Computed values

| compound | space group | system | functional | remark | result |
|---|---|---|---|---|---|
| rhombohedral PAt3 | No. 148 | biaxial ε∥ = +0.75%, (0001) plane | TASK | - | hole conductivity effective mass (directional harmonic mean) 0.891 m_e |
| LaLuO3 | Imma | - | r2SCAN | - | hole conductivity effective mass (directional harmonic mean) 0.996 m_e; polycrystalline shear modulus in the Voigt-Reuss-Hill approximation 69.58 GPa; isotropic Young's modulus in the Voigt–Reuss–Hill (VRH) scheme 180.6 GPa; Poisson's ratio (Voigt–Reuss–Hill average) 0.297; longitudinal sound speed in the polycrystalline material 5.457 km/s |
| trigonal Cd2ZnS2Se | No. 156 | under an applied pressure of 3 GPa | PBEsol | - | hole conductivity effective mass (directional harmonic mean) 0.265 m_e |
| rhombohedral La2GeCl2 | No. 166 | biaxial ε∥ = +2.4%, (0001) plane | rev-vdW-DF2 | doubtful: two programs disagree under rev-vdW-DF2 | hole conductivity effective mass (directional harmonic mean) 0.798 m_e |